Crystal	Symmetry	Case	Functional	Remark	Result
bare β-Si3N4(0001)	-	Ta atom (in C10H29N5Ta; bonded to 5 N, and to N of the surface) of reacted Ta(NMe2)5 (split into C8H23N4Ta (on N and Si), H (on N) and C2H6N (on Si)), coverage 0.67 per nm²	PBEsol ΔSCF on r2SCAN+rVV10 geometries	its lab check passed, but had no case like this; the surface is metastable, as it has a lower form; its calibration, in a metal, may not carry over; other products may be lower; less sure for a transition metal in a compound	core-level Ta 4f7/2 binding energy (from the vacuum level of the adsorbate-free surface, calibrated to one measured line) 30.85 eV
a-In-Zn-O (cation ratio In:Zn = 2:1)	-	O atom (bonded to 2 In and 2 Zn; 2.97 Å from the defect) at interstitial H (charge -1; as H on metal; nearest metals In at 1.8 Å, In at 1.9 Å, Zn at 2.9 Å, In at 3.0 Å and In at 3.2 Å)	DFT (r2SCAN)	not checked against measurements; a learned potential made the glass; usually not the lowest form at this charge; without the cell's charged background, about 0.2 eV higher per unit of positive charge; with the core hole its sign may differ	initial-state O 1s binding-energy shift (relative to its element's mean in the defect-free film) 0.24 eV; initial-state O 1s binding-energy shift (relative to the same atom without the defect) -0.40 eV
Pt on Si's site near the interface of pseudomorphic Si0.75Ge0.25 on Si(001)	-	1.9 Å deep on the Si side of interface 1, 4 Si bonds at the site	HISS	one site in one model; shallow levels aren't counted	stable charge with the Fermi level at the VBM of Si0.75Ge0.25 1 e; stable charge with the Fermi level at the CBM of Si0.75Ge0.25 -1 e
cubic C (carbon)	Fd-3m, cubic	substitutional Au dopant (Au_{C}), charge -1, spin 1, about C3v symmetry, nucleus: C with 4 C at 1.51 to 1.55 Å, 3.99 Å from the atom with the most spin, mean of 3 alike	r2SCAN on HSE06 geometries	in a test radical the isotropic part was over 25% off the all-electron value	isotropic ¹³C hyperfine coupling a 12.2 MHz; axial ¹³C hyperfine coupling b (A∥ = a + 2b) 1.26 MHz
bare GaP(110)	-	etch step *GaBr + HBr(g) → *GaBr-Br + H (on 1 P), where Br is shared with Ga (HBr splitting its H-Br bond; once the site has reacted with 1 HBr), 1.25 nm² cell	r2SCAN+rVV10	the saddle covers only a later part of the step	Ga-Br distance at the transition state (a bond that the reaction forms) 2.77 Å; Br-H distance at the transition state (a bond that the reaction breaks) 3.01 Å; lower bound on the transition state's imaginary frequency 60 cm-1
SiO2(101) (α-cristobalite, 4.9 single silanols/nm²)	-	reaction O-H* + SnI4 → O-SnI3* + HI (first ligand exchange), 1.63 nm² supercell	r2SCAN+rVV10	-	change in the cell's outward dipole (after the step, with any gaseous product gone, from the surface before the step) 0.18 e Å
hydroxyl-covered monoclinic HfO2(-111) with OH densities of 2.3 nm⁻² (terminal) and 2.3 nm⁻² (bridging)	-	C atom (bonded to O and Co; one of 6 alike) of intact adsorbed dicobalt hexacarbonyl tert-butylacetylene, 0.76 nm⁻² coverage	r2SCAN ΔSCF on r2SCAN+rVV10 geometries	not checked against measurements	initial-state part of the C 1s shift (relative to C bonded to O and Co in gaseous CCTBA, a mean over 6 such atoms) 0.82 eV
InAl7N8	Cm	vanadium (V, which isn't a vacancy) on Al's site, an ordered alloy, on the 4b site with 4 N neighbours at a mean 1.90 Å	DFT (r2SCAN)	-	distance from the V atom to its nearest neighbour, N (charge -1) 2.06 Å; displacement of the V atom from the lattice site (charge -1) 0.13 Å